- SrO₂ (space group Immm): HSE06 calculated band gap with SOC 4.25 eV